Computed values

Q: What does HSE06 give for Ca on In's site in bixbyite In2O3 (Ia-3) (charge 0, spin 1/2, on the In site with 6 O at a mean 2.18 Å, about C1 symmetry, nucleus: In with 6 O at 2.13 to 2.29 Å, 4.83 Å from the atom with the most spin) (remark: a lower, rearranged state exists; the isotropic part lacks core polarization)?
A: The ¹¹⁵In isotropic hyperfine constant is -46.7 MHz and the axial hyperfine parameter b for indium-115 (with A∥ = a + 2b) is 1.24 MHz.

Q: What does DD-PBE0 on HSE06 geometries give for a vacancy of Ga in InGaZnO4 (P2/m) (Ga and Zn ordered in rows, charge 0, spin 1/2, about C1 symmetry, nucleus: In with 6 O at 2.13 to 2.22 Å, 4.74 Å from the atom with the most spin) (remark: the state is in doubt; the isotropic part lacks core polarization)?
A: The ¹¹⁵In isotropic hyperfine constant is -6.95 MHz and the axial hyperfine parameter b for indium-115 (with A∥ = a + 2b) is -0.21 MHz.

Task: estimate the HSE06 result for O incorporated on the P sublattice (O_P) in ZB indium monophosphide (charge 0, spin 1/2, about Td symmetry, nucleus: In with 1 O at 2.31 Å and 3 P at 2.58 to 2.59 Å, 2.31 Å from the atom with the most spin, mean of 4 alike) (remark: the isotropic part lacks core polarization).
Answer: ¹¹⁵In isotropic hyperfine constant 834 MHz and axial hyperfine parameter b for indium-115 (with A∥ = a + 2b) 26.3 MHz

Q: What does PBEsol on HSE06 geometries give for substitutional In neighboring substitutional Sn (In_Si–Sn_Si) in diamond cubic elemental silicon (#227) (charge 0, spin 1/2, about C3v symmetry, nucleus: In with 3 Si at 2.51 Å and 1 Sn at 2.80 Å, part of the defect, 2.8 Å from the atom with the most spin) (remark: the isotropic part lacks core polarization)?
A: The ¹¹⁵In isotropic hyperfine constant is 4.36 MHz and the axial hyperfine parameter b for indium-115 (with A∥ = a + 2b) is 56.2 MHz.

Task: estimate the HSE06 result for In incorporated on the Zn sublattice neighboring a vacant Zn site (In_Zn–Va_Zn) in wurtzite zinc monoxide (charge 0, spin 1/2, about C1 symmetry, nucleus: In with 4 O at 1.98 to 2.16 Å, part of the defect, 4.56 Å from the atom with the most spin) (remark: the isotropic part lacks core polarization).
Answer: ¹¹⁵In isotropic hyperfine constant -3.48 MHz and axial hyperfine parameter b for indium-115 (with A∥ = a + 2b) 0.14 MHz